We ran LC-ωPBE-D3(BJ)/SMD//B3LYP-D4 on Si–N bond scission by aqueous HF/H$_3$PO$_4$ in the SiN_x model cluster Si(NHSiH$_3$)$_2$(OH)-NHSiH$_3$ (associative mechanism, 3 additional explicit waters, preformed etchant complex at 1 mol/L) (remark: this method missed its lab check) and found that its Gibbs energy ΔG at 25 °C of the third intermediate (an adduct) referenced to infinitely separated reactants is -39.9 kJ/mol, its G(INT4, adduct) − G(separated reactants) at 25 °C is -24.4 kJ/mol, its relative Gibbs energy of TS4 (Si-O bond breaking, 25 °C, separated reactants set to zero) is 25.5 kJ/mol, its Gibbs free energy of the fifth intermediate (adduct) relative to the separated reactants at 25 °C is -9.8 kJ/mol, its G(Int6, adduct) − G(separated reactants) at 25 °C is -12.7 kJ/mol and its ΔG(TS5, Si-N breaking) at 25 °C relative to separated reactants is 5.8 kJ/mol. When the hydrolytic ring opening of the silicon nitride model cluster Si(NH$_2$)$_2$NH(SiH$_2$NH) at the Si–N bond of Si(NH$_2$)$_2$-NH with H$_3$PO$_4$ assistance in aqueous solution (associative pathway, 3 additional explicit waters, etchant concentration 1 mol/L) is calculated with ωB97M-V/C-PCM//B3LYP-D4 (remark: this method missed its lab check), the Gibbs energy ΔG at 25 °C of the third intermediate (an adduct) referenced to infinitely separated reactants is -45.7 kJ/mol, the Gibbs energy of the fourth transition state relative to the separated reactants (Si-O forms and H transfer, 25 °C) is -6.8 kJ/mol, the G(INT4, adduct) − G(separated reactants) at 25 °C is -96.0 kJ/mol, the ΔG(TS5, Si-O breaking) at 25 °C relative to separated reactants is 2.8 kJ/mol, the Gibbs free energy of the fifth intermediate (adduct) relative to the separated reactants at 25 °C is -55.8 kJ/mol and the ΔG‡ of the Si-N bond-breaking transition state TS6 with respect to the separated reactants at 25 °C is -49.2 kJ/mol. We ran r2SCAN-D4/SMD//B3LYP-D4 on Si–N bond cleavage by aqueous HF$_2$⁻ in the silicon nitride cluster model Si(NH$_2$)F$_2$-N(SiH$_3$)$_2$ (associative pathway, 3 additional explicit waters, etchant concentration 1 mol/L) (remark: this method missed its lab check) and found that its Gibbs energy ΔG at 25 °C of the third intermediate (an adduct) referenced to infinitely separated reactants is -47.7 kJ/mol, its TS4 Gibbs energy ΔG referenced to the separate reactants at 25 °C (transfer of hydrogen) is -15.3 kJ/mol, its G(INT4, adduct) − G(separated reactants) at 25 °C is -51.6 kJ/mol, its ΔG‡ of TS5 measured from the separated reactants (2 H transfers, 25 °C) is -27.0 kJ/mol, its Gibbs free energy of the fifth intermediate (adduct) relative to the separated reactants at 25 °C is -46.4 kJ/mol and its ΔG‡ of the Si-N bond-breaking transition state TS6 with respect to the separated reactants at 25 °C is -32.5 kJ/mol. We ran ωB97M-V/C-PCM//B3LYP-D4 on NH$_4$⁺-assisted cleavage by F⁻ of the Si–O bond in a Si(OSiH$_3$)$_2$F-OSiH$_3$ cluster representing SiO$_2$ in water (associative mechanism, 3 additional explicit waters, preformed etchant complex at 1 mol/L) (remark: this method missed its lab check) and found that its Gibbs energy ΔG at 25 °C of the third intermediate (an adduct) referenced to infinitely separated reactants is 53.2 kJ/mol, its G(INT4, adduct) − G(separated reactants) at 25 °C is 51.4 kJ/mol, its relative Gibbs energy of TS4 (Si-O bond breaking, 25 °C, separated reactants set to zero) is 55.4 kJ/mol and its Gibbs free energy of the product complex relative to the separated reactants at 25 °C is 18.9 kJ/mol.